Computed values

At the r²SCAN+rVV10 level, CuHgZnAlTe4 (I-4) shows a bulk elastic modulus of 53 GPa. At the DFT (r2SCAN) level, the (111) surface of cubic Ni₃Ga₃Si₄ (Im3̄m) (NSP calculation) shows a surface formation energy of 1.0 J m⁻². According to hybrid DFT (HSE06), KZnAs (P-6m2) has a theoretical smallest valence-to-conduction band separation at the same k-point of 1.25 eV. According to Boltzmann equation in the hybrid HSE06, rhombohedral Mg₂SnTa₂O₉ (R3̄c) (temperature: 300) has a κl,avg (HSE06, T = 300 K) of 6.4 W/m-K, a HSE06-BTE phonon thermal conductivity at room temperature, minimised over all directions of 6.10 W/m-K, a lattice thermal conductivity anisotropy ratio κ_max/κ_min at room temperature (BTE, HSE06) of 1.07, a HSE06-BTE average phonon linewidth normalized by frequency at room temperature of 1.91 % and a proportion of lattice thermal conductivity due to interband phonon tunnelling at room temperature (Boltzmann transport, HSE06) of 8.39 %.